First-principles data

Crystal; Symmetry; System; Method; Remark; Result
aqueous cleavage of the Sn-O bond of Sn(CH3)2(OH)-OSn(OH)2CH3 (a cluster model of a tin-oxo resist) by H2O2 (keeping its O-O bond); -; explicit solvation by 3 further H2O, 1 mol dm⁻³ etchant, mechanism in which the metal first coordinates the new ligand; ωB97M-V/SMD//B3LYP-D4; "this method missed its lab check; rough, as its top isn't a saddle; the metal has fewer neighbors than in many solids, so may react far more easily than its film; the metal may hold too few waters; ωB97M-V's barriers on metals are below measured ones; forms with a further bridge, which can be much lower, were left out"; "gas-phase electronic term ΔE‡_gas of the Gibbs energy of activation at 25 °C 20.9 kJ mol⁻¹; implicit-solvent correction to the activation free energy at 25 °C 3.9 kJ mol⁻¹; zero-point energy contribution to the Gibbs free energy of activation at 25 °C -2.1 kJ mol⁻¹; thermal contribution to the activation enthalpy (excluding zero-point energy) at 25 °C -0.8 kJ mol⁻¹; entropy correction (-TΔS) to the Gibbs activation energy at 25 °C 0.2 kJ mol⁻¹"
the reaction SiHCl3* → SiHCl2* + Cl* on Si-terminated CoSi2(111) precovered with 5.4 Co per nm²; -; 1.12 nm² cell; harmonic transition-state theory on rev-vdW-DF2; "this method missed its lab check on clean surfaces' barriers; the program warned about an electronic state; DFT didn't follow the whole path"; "log10(k_rev/s⁻¹) at 300 °C, per site at unit coverages -3.9; log10 γ at 300 °C, γ = reaction probability per gas-surface collision 0.0"
W; Pm-3n; Si impurity; RPBE on r2SCAN geometries; the same calculation in r2SCAN missed its lab check on differences between solutes; equilibrium activation energy for diffusion by the vacancy mechanism, relative to its most stable site 5.73 eV
2D α-In2Se3-like AlInSSe2 with the bottom-to-top atomic sequence Se-Al-S-In-Se; -; energy zero: polar form, fourfold metal down, structure: polarization reversed, lattice relaxed for this structure; DFT-r2SCAN; not checked against measurements; ΔE_tot w.r.t. the polar polymorph 345.91 meV per 5-atom cell
monoclinic HfO2; P2_1/c; complex formed by Si at the Hf position and Ti at the Hf position, charge -1, spin 1/2, about C1 symmetry, nucleus: O with 1 Ti at 2.01 Å and 2 Hf at 2.06 to 2.10 Å, 2.01 Å from the atom with the most spin; DD-PBE0 on HSE06 geometries; -; "isotropic ¹⁷O hyperfine constant A_iso 4.28 MHz; electron–nuclear dipolar coupling constant T for ¹⁷O (A∥ = A_iso + 2T) -2.19 MHz; nuclear quadrupole coupling constant of ¹⁷O -1.14 MHz; atomic spin population (Voronoi partitioning) 0.011 electrons"
bare α-quartz SiO2(0001), closed by siloxane bridges; -; reaction NH3 → NH2* + H* (dissociative adsorption), 1.44 nm² cell; transition-state theory on RPBE//r2SCAN+rVV10; "r2SCAN+rVV10 missed its lab check on barriers; another bond may react more easily; may be largely strain; the saddle may be that of another motion; this method's largest rise lies between other states"; "log10 of the reaction rate per free site (s⁻¹) from the gas phase at 1 Torr and 100 °C -33.7; log10 of the reaction rate per free site (s⁻¹) from the gas phase at 1 Torr and 200 °C -26.2; log10 of the reaction rate per free site (s⁻¹) from the gas phase at 1 Torr and 300 °C -21.2; log10 of the reaction rate per free site (s⁻¹) from the gas phase at 1 Torr and 400 °C -17.7"
β-Ga2O3; C2/m; complex formed by Zr at the Ga position and the O vacancy, CN(Ga site) = 6 O at 2.00 Å on average, CN(O site) = 3 Ga at 1.87 Å on average, total moment 1 μ_B in the +2 charge state and 0 μ_B in the +1 charge state, using the metastable structure of the +2 charge state; DD-r2SCAN; "one charge is never the lowest (negative U); the pair isn't bound at some charges; the host also self-traps holes; such values missed their lab check"; emission FWHM at 0 K for hole capture in charge state +1 0.52 eV
a bilayer of α-In2Se3-type In2S3 (fourfold side up) on α-In2Se3-type In2S3 (fourfold side down) sliding from AbBcA BaCcB to AbBcA CbAaC stacking; -; at +4% biaxial strain, sites lettered from the bottom, anions in capitals; rev-vdW-DF2; not checked against measurements; "line energy of a shear domain wall in the Frenkel-Kontorova model 0.759 eV/nm; line energy of a tensile domain wall in the Frenkel-Kontorova model 1.342 eV/nm; domain wall width w_tensile (FK model) 4.81 nm"
surface reaction CH3CH(CH3)CH3_ads → CH3C(CH3)CH3_ads + H_ads on RuAl(110), Al/Ru termination; -; -; harmonic transition-state theory on r2SCAN+rVV10//rev-vdW-DF2; "the same calculation in rev-vdW-DF2 missed its lab check on barriers; the slab's lower magnetic state isn't used"; "log10 of the forward rate coefficient in s⁻¹ at 200 °C 4.6; log10 of the forward rate coefficient in s⁻¹ at 300 °C 6.0; log10 of the forward rate coefficient in s⁻¹ at 400 °C 7.0; log10(k_rev/s⁻¹) at 300 °C, per site at unit coverages 5.8; log10 γ at 300 °C, γ = reaction probability per gas-surface collision -4.0"
non-crystalline Ga-Zn oxide of metal composition Ga:Zn = 1:5; -; "O atom (bonded to 4 Zn; 3.64 Å from the defect) at interstitial H (charge +1; as a hydroxyl; nearest metals Zn at 2.4 Å, Zn at 2.4 Å, Zn at 2.5 Å, Zn at 2.6 Å and Zn at 2.8 Å)"; HSE06 on r2SCAN geometries; "such values missed their lab check; a learned potential made the glass; includes a lasting rearrangement of the glass"; nuclear quadrupole coupling constant C_Q of ¹⁷O 1.51 MHz
an Al vacancy near the interface of Al2O3 on Al0.25Ga0.75N(0001); -; 3.4 Å into the Al0.25Ga0.75N from interface 1, the Ga face, (0001), of Al0.25Ga0.75N against Al2O3, at a site bonded to 4 N; DFT-HSE06; one site in one model; "total spin magnetization in charge state -1 2 Bohr magnetons; minimum nitrogen–nitrogen separation across the vacancy in the -1 charge state 3.52 Å; max. Hirshfeld spin per atom (N, q = -1) 0.75 Bohr magnetons"
sellaite (MgF2); -; Bi at the Mg position, growth conditions chosen to minimise the dopant's formation energy, chemical potentials of 0 eV (Bi) and -4.55 eV (Mg) referenced to the elements; r2SCAN with HSE06 band edges; not checked against measurements; "formation energy E_f of the defect with charge +1 for a Fermi level at the top of the valence band -3.38 eV; formation energy E_f of the defect with charge 0 for a Fermi level at the top of the valence band 3.45 eV; formation energy E_f of the defect with charge -1 for a Fermi level at the top of the valence band 11.66 eV; formation energy E_f of the defect with charge -2 for a Fermi level at the top of the valence band 20.35 eV; formation energy with the Fermi level at midgap 1.35 eV"